Simulation summary

r²SCAN gives a (100) slab of CuPS in Pnma, #62 a work function Φ of 4.39 eV.
r²SCAN predicts that hexagonal MgRbF$_{3}$ has a ρ$_{calc}$ of 3.98 g cm⁻³, an E$_{hull}$ (compound itself excluded from the hull) of -12 meV atom⁻¹ and an E$_{coh}$ of 4.56 eV per atom.